With r²SCAN+rVV10, we obtain for InPb5Cs6Br18(010) surface [P-1, No. 2] (remark: perhaps lowered by a distortion) a γ_surf of 0.23 J/m^2. Calculations on Pb3Pd5(33-1) surface [C2/c, No. 15] with r2SCAN meta-GGA yield a WF of 4.38 eV. Calculations on BiSn2Ba [P4/mmm, No. 123] with r²SCAN+rVV10 yield a net magnetic moment μ of 0.00 μB/atom. Calculations on BiAl7Ga7As13 [R3, No. 146] with r²SCANh yield a net magnetic moment μ of 0.00 μB/atom. With r²SCAN+rVV10, we obtain for CsNb3Sb5 [P6/mmm] a weighted surface energy γ̄ (Wulff shape) of 0.49 J/m^2, an area fraction of the dominant facet family in the Wulff shape of 53 %, an ECS flatness of 2.96, a particle elongation (Gibbs–Wulff construction) of 1, a sphericity of the Wulff shape of 0.77 and a formation energy of a 5-nanometer particle of -0.231 eV per atom. With r2SCAN meta-GGA, we obtain for Al13Ti7(115) surface [P4/mmm, No. 123] a WF of 4.44 eV. With HSEsol, we obtain for ZrNaNTe [P4/nmm, No. 129] a calculated min. direct gap of 0.35 eV, a bandgap calculated with spin–orbit coupling (SOC) of 0.08 eV, a ρ of 4.64 g/cm^3 and a ΔE vs. competing phases of 107 meV atom⁻¹. With r2SCAN meta-GGA, we obtain for TaHfSc2NaN5 [Cm, No. 8] a net magnetic moment μ of 0.00 μB/atom. Calculations on AlTa3C [Cmcm, No. 63] with r2SCAN meta-GGA yield a net magnetic moment μ of 0.00 μB/atom. Calculations on SnBe2GeP4 [I-4, No. 82] with r²SCAN+rVV10 yield a compression modulus of 86 GPa. With r2SCAN meta-GGA, we obtain for a dilute As solute in WSi2 [C2/m, No. 12] an enthalpy of solution of As of 1.20 eV, a solution energy of As at the solubility limit of 1.23 eV, an As solute misfit volume ΔV of 3.2 Å³ and a change in heat of solution ΔH_sol on going from the elemental reference to saturation of 0.03 eV. With r²SCAN+rVV10, we obtain for Ba2GeSi [Amm2] a ρ of 4.91 g/cm^3, a ΔE vs. competing phases of 6 meV atom⁻¹, an E_coh per atom of 3.98 eV per atom and a DOS at EF of 0.24 per eV per atom. Calculations on ThCu2Ba2S5 [C2/m, No. 12] with r2SCAN meta-GGA yield a formation energy per atom of -1.81 eV per atom. With r2SCAN meta-GGA, we obtain for calcite-type ZnCO3(10-17) surface a γ_surf of 0.62 J/m^2. With r2SCAN meta-GGA, we obtain for AlOsRu6Ti6(110) surface [C2/m, No. 12] a γ_surf of 3.11 J/m^2. With r2SCAN meta-GGA, we obtain for Nb3Li2O6 [P-31m, No. 162] a net magnetic moment μ of 0.00 μB/atom. With r2SCAN meta-GGA, we obtain for the (001) surface of KNaBa2B12Se2 [I-4m2] a γ_surf of 0.43 J/m^2. Calculations on TiO2 [C2/m] with HSE06 hybrid DFT yield a calculated electronic band gap of 4.09 eV. In experiments on TiO2 (anatase, I41/amd), the band gap is 3.2 eV (bulk). With r2SCAN meta-GGA, we obtain for MgAl2O4 [P4122] a compression modulus of 213 GPa. Experiment gives MgAl2O4 (spinel, Fd-3m) a bulk modulus of 202 GPa (adiabatic). Calculations on Li2NiGe [F-43m] with r²SCAN+rVV10 yield a compression modulus of 85 GPa. Calculations on MgLa3O [Pm-3m, No. 221] with r²SCAN+rVV10 yield an atomic volume of 26.5 Å3/atom. Calculations on nitrogen substituting for oxygen in GaScCu2O4 [P2/m, No. 10] with the study of a defect (r²SCAN, along one configuration coordinate) yield a RT width of the acceptor PL band of 0.45 eV and a Huang-Rhys factor of the defect of 8.2. Calculations on Sn5InFe4Mn2Sc [Amm2, No. 38] with r2SCAN meta-GGA yield an atomic volume of 17.6 Å3/atom. Calculations on WCu3AsSe3 [P2, No. 3] (without spin polarization) with r2SCAN meta-GGA yield a ρ of 6.49 g/cm^3 and an E_coh per atom of 4.05 eV per atom. Calculations on SnInZnCu3O6 [P-6c2, No. 188] with HSE06 hybrid DFT yield a net magnetic moment μ of 0.00 μB/atom. Calculations on Al2GaAs3 [Pbca, No. 61] with r²SCAN+rVV10 yield a formation energy per atom of -0.46 eV per atom. Calculations on Sn4Al7Mg4Na15O30(010) surface [C2, No. 5] with r2SCAN meta-GGA (remark: may be polar) yield a γ_surf of 1.47 J/m^2. Calculations on ZrBeN2 [P3m1, No. 156] with HSE06 hybrid DFT yield a calculated electronic band gap of 2.96 eV. With r2SCAN meta-GGA, we obtain for KTh2Te2Se [P-3m1] an atomic volume of 33.0 Å3/atom. Calculations on Nb24O25 [P4/mmm] with r2SCAN meta-GGA yield a ρ of 7.20 g/cm^3, a ΔE vs. competing phases of 48 meV atom⁻¹, an E_coh per atom of 6.81 eV per atom and a DOS at EF of 0.33 per eV per atom. Calculations on Ir2RhMgO8(010) surface [Immm, No. 71] with r2SCAN meta-GGA yield a γ_surf of 1.03 J/m^2. With r²SCAN+rVV10, we obtain for BaTaNiSe3 [Cmcm] a formation energy per atom of -1.12 eV per atom.